Calculated properties

When a cluster of 2 Fe atoms on adsorbate-free Ge(100) in the p(2×2) buckled-dimer reconstruction (lowest-energy motif found, surface reactions not excluded) is calculated with r2SCAN+rVV10 (remark: an atom lies within the surface; it reacts with the surface, and a lower structure may well be missing), the shortest Fe-Fe distance within the cluster is 2.43 Å, the shortest distance to a surface Ge atom is 2.51 Å, the net Bader charge on the cluster is 0.88 e, the net Hirshfeld spin moment on the cluster is 6.1 μB and the adhesion energy against the free cluster frozen in this shape (positive if bound) is 5.91 eV. When a 3-atom Fe cluster on Si(111), with one CH3 on each top Si atom (lowest heaped or upright form) is calculated with r2SCAN+rVV10 (remark: may include a change of the surface itself; an atom lies within the surface; the lowest form lies wholly beneath the top layer; its magnetic state differs between methods), the shortest Fe-Fe distance within the cluster is 2.54 Å, the shortest distance to a surface H atom is 1.95 Å, the net Bader charge on the cluster is 0.15 e, the net Hirshfeld spin moment on the cluster is 5.8 μB and the adhesion energy against the free cluster frozen in this shape (positive if bound) is 5.44 eV.